DFT results

With r2SCAN+rVV10, we obtain for Ta(NMe2)5 adsorbed on AlN(0001), with NH2 on three in four of the top Al atoms and NH3 on the rest (coverage 1.00 × 10¹⁴ cm⁻², molecular state) (remark: the slab has an unscreened polarization field) a smallest interatomic distance between non-bonded adsorbate H and surface H atoms of 2.19 Å, a largest adsorption-induced change in Ta-N bond length of 0.019 Å and a largest adsorption-induced change in C-N bond length of 0.011 Å.

Calculations on InMe3 adsorbed on bare monoclinic ZrO2(-111) (coverage 0.75 × 10¹⁴ cm⁻², molecular state) with ωB97M-V//r2SCAN+rVV10 (remark: not checked against measurements) yield a ΔE_ads (negative means binding) of -1.55 eV.

With r2SCAN (VASP), we obtain for Sn on Si's site at the I3 (T2) stacking fault on (0001) in Si (space group P63/mmc) (charge 0) (remark: not checked against measurements) a ΔE_seg (site adjacent to the fault plane, nearest position, negative = segregation favored) of 0.011 eV and a change in fault energy per 1% of sites, estimated for a dilute random solid solution of 1.1 mJ/m².

With transition-state theory on RPBE with r2SCAN+rVV10's prefactor, we obtain for a single Ir adatom on Ir(111) with Zn in a quarter of its top layer (remark: not checked against measurements; the added element's arrangement is assumed) a per-path rate constant for hopping in the lowest-barrier direction at 25 °C of 0.22 s⁻¹, a per-path rate constant for hopping in the lowest-barrier direction at 100 °C of 90 s⁻¹, a per-path rate constant for hopping in the lowest-barrier direction at 250 °C of 86000 s⁻¹ and a per-path rate constant for hopping in the lowest-barrier direction at 400 °C of 3.9e+06 s⁻¹.

With rev-vdW-DF2, we obtain for CCCCC adsorbed on CsCl-type RuSi(110) with Ru/Si termination (remark: this method missed its lab check) a formation energy ΔEf with respect to gaseous CH4 and H2 of 10.22 eV.

Calculations on a Zn atom (bonded to 4 O at 1.90 to 2.06 Å) in amorphous multicomponent oxide with In, Ga and Zn cations in a mole ratio of 5:1:3 (non-defective cell, melt-quench realization 3) with r2SCAN with semicore states (remark: such values missed their lab check; a learned potential made the glass) yield a nuclear quadrupole coupling constant C_Q of ⁶⁷Zn of 28.1 MHz.

Calculations on F occupying the oxygen site in amorphous 10:1:1 In-Ga-Zn oxide (Fermi level at the conduction band edge, reference states ½F2 and ½O2, oxygen site with original nearest neighbors Ga (1.87 Å) and In (2.19, 2.31 Å)) with HSE06 (relaxed in HSE06) (remark: a learned potential made the glass; not checked against measurements; one site in one model; includes a lasting rearrangement of the glass) yield a defect formation energy, q = -1 of 1.44 eV.

With r2SCAN+rVV10, we obtain for wurtzite Al0.75Sc0.25N alloyed with Mg at 4.17% of the metal sites and O at 4.17% of the non-metal sites (relaxed lattice parameters and positions (zero stress), one Al34Sc12Mg2N46O2 SQS, no configurational averaging) an average Born dynamical charge of N transverse to the c axis of -2.70 e, a mean Z*∥(N), parallel to c of -2.83 e, an average Born dynamical charge of O transverse to the c axis of -2.27 e and a mean Z*∥(O), parallel to c of -2.56 e.

With r2SCAN+rVV10, we obtain for zinc-blende Al0.75Sc0.25N doped with 18.8% Mg on the cation sublattice and compensated by 6.25% vacancies on the N sublattice (relaxed lattice parameters and positions (zero stress), one Al27Sc12Mg9N45 SQS, no configurational averaging) a volume per cation of 24.03 Å³.

With r2SCAN+rVV10, we obtain for the reaction PH3(g) → PH2* + H* (dissociative adsorption) at the two atoms of one dimer (bare Si and bare Si) on adsorbate-free Si0.75Ge0.25(001)-(2×1) with its in-plane lattice constrained to that of Si (−1.0%) (surface cell area 2.36 nm²) (remark: one random arrangement of the alloy) a TS distance between the P and Si atoms that become bonded of 2.28 Å, a TS distance between the H and Si atoms that become bonded of 2.04 Å, a transition-state interatomic distance of the P–H bond broken in the reaction of 1.58 Å and a lower limit of the transition-state imaginary frequency of 917 cm^-1.

Calculations on one NO molecule in SiO2 in non-crystalline form (at the minimum-energy site of one simulation cell, centre 3.02 Å from the closest atom of the guest-free glass, closest contact N···O = 2.86 Å) with rev-vdW-DF2 on r2SCAN+rVV10 geometries (remark: not checked against measurements; a learned potential made the glass; the search can miss sites where the gas takes an electron or reacts) yield an E_sol (vs. free gas, < 0 if bound) of -0.29 eV.

With rev-vdW-DF2, we obtain for copper(I) iodide (CuI) (space group P63mc) (remark: not checked against measurements) a ΔfH at T = 298 K, harmonic, referenced to Cu(s) + I2(g) at p(I2) = 1 bar of -0.319 eV per atom.

Calculations on Ni/Si-terminated NiSi(010) with one Ni atom 1.6 Å below the surface replaced by Cu (b < a < c setting) with r2SCAN+rVV10 on rescaled rev-vdW-DF2 geometries (remark: the same calculation in rev-vdW-DF2 missed its lab check on pure metals) yield a Cu-on-Ni substitutional formation energy E_form with chemical potentials from the elemental solids (Ni ferromagnetic) of 1.23 eV and a segregation energy relative to the equivalent site 5.0 Å below the surface (negative if this site is favored) of -0.08 eV.

Calculations on an extra Cd atom in organosilicate glass (SiCOH) with two methyl groups to three Si (charge +1, Fermi level at mid-gap, mean over cells' lowest sites) with r2SCAN+rVV10 on r2SCAN geometries (remark: not checked against measurements; the glass is a bond-switching model) yield a heat of solution relative to bulk Cd of 1.94 eV and a solution energy relative to a free Cd atom of 0.61 eV.

With transition-state theory on r2SCAN+rVV10, we obtain for tricarbonyl(trimethylenemethane)ruthenium adsorbed on a full inhibitor layer of aniline (bound by aniline → C6H6N* + ½ H2; 2.0 per nm²) on bare Co(0001) surface (1.47 nm² slab cell, gas phase at 10 Pa) (remark: not checked against measurements; it binds more strongly between the inhibitors; rates may be too high at low temperature; the inhibitors move aside, over an unknown barrier; with estimated vibrations) a log10 of the equilibrium site occupancy (fraction of sites) by the intact molecule at 250 °C, neglecting reactions of -7.9.

Calculations on monolayer MoS2, after adsorbing 5.7 O per nm² (1.40 nm² cell) with r2SCAN+rVV10 (remark: a rebuilt layer, which a real surface needn't reach) yield a broken backbonds per supercell of 10.

Calculations on an ordered monolayer of the carboxylic acid C13H26O2 (R-COOH → RCOO* + ½ H2, R = dodecyl) on pristine Ru(0001) (1-molecule cell, 5.29 molecules/nm²) with rev-vdW-DF2 (remark: this kind of calculation missed its lab check; such changes were mostly too negative) yield a change in work function after coating (Δφ) of -1.91 eV.

With HSE06-D3(BJ) on r2SCAN+rVV10 geometries, we obtain for one H2 molecule on free-standing graphene with a six-atom hole (one ring) whose 6 rim atoms are replaced by O (remark: r2SCAN+rVV10 missed its lab check on the few such cases measured) an energy of physisorption (negative if energetically favourable) of -0.070 eV.

Calculations on (CH3)3CNH* dissociation to (CH3)3CN* + H* at the (110) surface of molybdenum with RPBE//rev-vdW-DF2 (remark: not checked against measurements) yield a surface reaction energy ΔE, each adsorbate in its own cell of -1.04 eV.

With HSE, we obtain for Ni2TaAl (space group Fm-3m) (r2SCAN structure) (remark: the lattice has imaginary phonons at 295 K in one or more functionals) a mean Fermi velocity vF of 5.74 ×10⁵ m/s.

With r2SCAN+rVV10//rev-vdW-DF2, we obtain for Al(CH3CH(CH2)CH3)2(EtCp) adsorbed on Al/Co-terminated CoAl(110) (remark: the same calculation in rev-vdW-DF2 missed its lab check; the program warned about an electronic state; the slab's lower magnetic state isn't used) a binding energy to the surface (negative if bound) of -3.55 eV and an E_f [reference phases: Al(s), CH4(g), H2(g)] of 10.00 eV.

With RPBE, we obtain for sulfur substituting for aluminum at the Σ9 (221)[1-10] symmetric tilt grain boundary in CsCl-type RuAl (one segregated atom for every 0.80 nm² of boundary) (remark: not checked against measurements) a ΔW_sep per solute atom (Rice-Wang), solute at the most stable site of either fracture surface, negative for embrittlement of -1.53 eV.

With r2SCAN+rVV10//rev-vdW-DF2, we obtain for CHNC(CH3)NC adsorbed on the Rh (111) facet (remark: the same calculation in rev-vdW-DF2 missed its lab check; the slab's lower magnetic state isn't used) a formation energy referenced to gas-phase CH4, NH3 and H2 of 5.02 eV.

Calculations on the metal atom (of those within 4 Å) whose 1s level changes most at interstitial H (charge +1) in amorphous oxide of In and Zn in the atomic ratio 1:5 with LAK on r2SCAN geometries (remark: such values missed their lab check; a learned potential made the glass; most sites include a lasting rearrangement of the glass) yield a mean absolute ⁶⁷Zn quadrupolar coupling constant C_Q over 7 sites where that atom is Zn of 21.1 MHz, a smallest magnitude of C_Q = e²qQ/h for ⁶⁷Zn among 7 sites where the species is Zn of 11.5 MHz, a 7-site maximum of the magnitude of C_Q = eQV_zz/h for Zn-67 where the atom in question is Zn of 51.2 MHz and a 1σ scatter of absolute ⁶⁷Zn C_Q values over 7 sites occupied by Zn of 13.5 MHz.

Calculations on SiMe3Cl adsorbed on hydroxylated wurtzite ZnO(10-10), with 3.0 terminal OH, 3.0 bridging OH and 3.0 H2O per nm² (coverage 0.75 per nm², reacted: split into SiC3H10O (with OH from the surface, unbound) and Cl (on Zn), 1 Si-Cl bond opened) with ωB97M-V//r2SCAN+rVV10 (remark: not checked against measurements; other products may be lower) yield a reactive adsorption energy relative to the gas-phase molecule (negative = exothermic) of -1.40 eV.

Calculations on MoCl5 adsorbed on a full inhibitor layer of methanesulfonic acid (bound by MeSO3H + OH* → CH3SO3* + H2O; 3.6 per nm²) on a-Al2O3 slab with 7.2 surface OH per nm² (1.11 nm² surface unit cell) with transition-state theory on r2SCAN+rVV10 (remark: not checked against measurements; one patch of a glass that a learned potential made; the slab has a lower form; with estimated vibrations) yield an Arrhenius E_des for intact molecular desorption at 400 °C of 1.05 eV, a log10 of the prefactor of molecular desorption in s⁻¹ at 400 °C of 19.4, a lg(k_des/s⁻¹), molecular desorption, T = 250 °C of 9.3, a lg(k_des/s⁻¹), molecular desorption, T = 400 °C of 11.5 and a lg(k_des/s⁻¹), molecular desorption, T = 550 °C of 13.0.

With DD-r2SCAN, we obtain for a Fe interstitial (Fe_i) in β-silicon nitride (spin magnetic moments of 4 and 3 μB in charge states +2 and +1, respectively) an ε(+1/+2) − Ev of 2.09 eV and an Ec − ε(+1/+2) of 4.87 eV.

With B2GP-PLYP-D3(BJ)//ωB97X-D3(BJ), we obtain for gaseous Li(OAc) (name: (acetato)lithium) (remark: not checked against measurements) an IP_vert of 10.20 eV and an adiabatic ionization energy of 9.10 eV.

Calculations on the gas-phase dissociative electron attachment e⁻ + SiHFCl → SiHCl + F⁻ with PBE0-D3(BJ)//ωB97X-D3(BJ) (remark: not checked against measurements) yield a thermodynamic threshold (T = 0 K) of 1.92 eV.

With PW6B95-D3(BJ)//ωB97X-D3(BJ), we obtain for the reactant complex of the gas-phase abstraction Ru(C2H5)Cp(CO)2 + OH → Ru(CH3CH)Cp(CO)2 + H2O (in the doublet electronic state) (remark: not checked against measurements) an enthalpy change from the free reactants at 298 K of -13.0 kJ/mol.

With LDA, we obtain for a 4-layer stack of H-MoTe2 in AbA BcB AbA BcB stacking (bottom-up stacking notation, uppercase anions, clamped-ion calculation with symmetric dual-gate doping and 300 K carriers) (remark: not checked against measurements) a carrier fraction in layer 1 (counted from the bottom) at 3×10¹³ cm⁻² hole doping of 0.20, a carrier fraction in layer 2 (counted from the bottom) at 3×10¹³ cm⁻² hole doping of 0.30, a carrier fraction in layer 3 (counted from the bottom) at 3×10¹³ cm⁻² hole doping of 0.23, a carrier fraction in layer 4 (counted from the bottom) at 3×10¹³ cm⁻² hole doping of 0.27, a carrier fraction in layer 1 (counted from the bottom) at 1×10¹³ cm⁻² hole doping of 0.16 and a carrier fraction in layer 2 (counted from the bottom) at 1×10¹³ cm⁻² hole doping of 0.34.

Calculations on an O atom (bonded to 2 In and 2 Ga; 3.96 Å from the defect) at interstitial H (charge -1; as H on metal; nearest metals Ga at 1.7 Å, Zn at 1.8 Å, Zn at 2.7 Å, Ga at 3.0 Å and Ga at 3.1 Å) in amorphous multicomponent oxide with In, Ga and Zn cations in a mole ratio of 2:2:1 with r²SCAN (remark: such values missed their lab check; a learned potential made the glass; usually not the lowest form at this charge) yield an electric quadrupole coupling constant C_Q of the O-17 nucleus of -2.33 MHz and an EFG asymmetry parameter η of 0.63.